Computed values

According to LDA, CuScSSe (P3m1) has an effective mass of electrons of 0.86 m₀.